Simulation summary

## GeI<sub>2</sub>Y<sub>2</sub> in R-3m, rhombohedral
HSE06+D3 results
computed energy gap: 0.50 eV

## BrF<sub>2</sub>Rb<sub>3</sub> in Immm, orthorhombic
HSE06 hybrid DFT results
computed energy gap: 5.71 eV

## CIr<sub>7</sub>Ru<sub>2</sub> in P-3m1, trigonal
time-dependent r2SCAN results
main peak position of the TDDFT energy-loss function: 33.7 eV

## BiO<sub>6</sub>Pb<sub>2</sub>V in Cmc2<sub>1</sub>, orthorhombic
HSE06 hybrid DFT results
computed E<sub>g</sub>^dir: 3.97 eV

## Ca<sub>2</sub>MgSi<sub>2</sub>Sr in Pmc2<sub>1</sub>, orthorhombic
r2SCAN+rVV10 results
volumetric mass density: 2.63 g/cm³
formation energy with respect to competing phases: 22 meV atom⁻¹
E<sub>coh</sub> per atom: 3.49 eV atom⁻¹

## PdTe<sub>2</sub> in P-3m1, trigonal
GGA-PBEsol results
spin polarization of the current (negative for minority spin): 0.0 %
mean plasma frequency ω<sub>p</sub>,∥ parallel to the layers: 5.85 eV

## CuI in Cmcm, orthorhombic
the Wannier-Mott model (on r2SCAN's masses and permittivity) results
Wannier-Mott exciton radius: 13.3 Å
Wannier–Mott exciton Rydberg energy Ry*: 0.114 eV

## CaCu<sub>2</sub>Si<sub>2</sub> in I4/mmm, tetragonal
r2SCAN meta-GGA results
r2SCAN electron-phonon resistivity at 300 K in the lowest-resistivity direction: 6.87 uOhm cm
ratio of the largest to the smallest principal resistivity calculated with r2SCAN: 1.41
electrical resistivity due to phonon scattering at 77 K, calculated with Ziman's formula and the r2SCAN functional: 1.03 uOhm cm
r2SCAN relative temperature coefficient of the electron-phonon resistivity, d(ln ρ)/dT, at 300 K: 0.39 % per K
Drude relaxation time at 300 K (r2SCAN): 16.2 fs
Drude plasma frequency calculated with r2SCAN: 5.95 eV

## Be<sub>8</sub>LiP<sub>8</sub>Sc<sub>2</sub> in C2/m, monoclinic
r2SCAN meta-GGA results
volumetric mass density: 2.47 g/cm³
formation energy with respect to competing phases: 24 meV atom⁻¹
E<sub>coh</sub> per atom: 4.20 eV atom⁻¹
DOS(E<sub>F</sub>): 0.15 per eV per atom

## Al<sub>2</sub>Ni<sub>2</sub>Pd in I4/mmm, tetragonal
r2SCAN meta-GGA results
spin polarization of the current (negative for minority spin): 0.0 %
min. plasma freq. over all directions: 4.19 eV
maximum plasma frequency over all directions: 6.20 eV
resistivity scaling figure of merit ρ<sub>0</sub> × λ: 9.9 10⁻¹⁶ Ω m²
ρλ along the best axis: 8.0 10⁻¹⁶ Ω m²
worst-axis ρλ product: 19.0 10⁻¹⁶ Ω m²

## Co<sub>3</sub>Si<sub>7</sub> in Im-3m, cubic, non-spin-polarized
r2SCAN meta-GGA results
volumetric mass density: 5.01 g/cm³
E<sub>coh</sub> per atom: 4.92 eV atom⁻¹

## La<sub>2</sub>O<sub>4</sub>TeTh in P4/mmm, tetragonal
HSE06 hybrid DFT results
net magnetic moment μ: 0.00 Bohr magnetons per atom

## Ca<sub>5</sub>F<sub>22</sub>Zr<sub>3</sub> in P2<sub>1</sub>2<sub>1</sub>2, orthorhombic
r2SCAN meta-GGA results
volumetric mass density: 4.06 g/cm³
formation energy with respect to competing phases: -23 meV atom⁻¹
E<sub>coh</sub> per atom: 5.74 eV atom⁻¹

## glaserite-type BaMgNa<sub>2</sub>O<sub>8</sub>P<sub>2</sub> in P-3m1, trigonal
HSE06 hybrid DFT results
formation enthalpy: -2.68 eV atom⁻¹

## Cu<sub>2</sub>ILuSe<sub>2</sub> in R-3m, rhombohedral
r2SCAN meta-GGA results
conduction-band effective mass: 0.36 m0

## GaGe<sub>2</sub>P in R3m, rhombohedral
HSE06 hybrid DFT results
net magnetic moment μ: 0.00 Bohr magnetons per atom